Calculated properties

We ran DFT-HSE06 on the (Sr_Hf–Cuᵢ) defect complex in monoclinic hafnium(IV) oxide (P2₁/c) (charge 0, spin 1/2, about C1 symmetry, nucleus: O with 1 Cu at 1.91 Å, 2 Hf at 2.04 to 2.14 Å and 1 Sr at 2.36 Å, 1.91 Å from the atom with the most spin) and found that its site-projected net spin of p character (PAW sphere) is 0.075 electrons.
We ran DFT-HSE06 on the (Si_Al–V_Al) defect complex in w-aluminium nitride (charge +1, spin 3/2, about C1 symmetry, nucleus: N with 3 Al at 1.87 to 1.89 Å, 3.52 Å from the atom with the most spin, mean of 2 alike) (remark: the ground state is unsure) and found that its site-projected net spin of p character (PAW sphere) is 0.515 electrons.
We ran DFT-HSE06 on Al on Zr's site next to Ti on Hf's site in HfZrO4 (Pc) (polar orthorhombic phase, Hf and Zr in alternate (001) planes, charge -2, spin 1/2, about C1 symmetry, nucleus: O with 1 Ti at 2.03 Å, 1 Zr at 2.06 Å and 1 Hf at 2.11 Å, 2.03 Å from the atom with the most spin) and found that its site-projected net spin of p character (PAW sphere) is -0.003 electrons.
When the (Ge_Al–N_O) defect complex in corundum (aluminum(III) oxide) (charge +1, spin 1/2, about C1 symmetry, nucleus: N with 1 Ge at 1.85 Å and 3 Al at 1.92 to 2.10 Å, part of the defect and with the most spin) is calculated with DFT-HSE06, the site-projected net spin of p character (PAW sphere) is 0.532 electrons.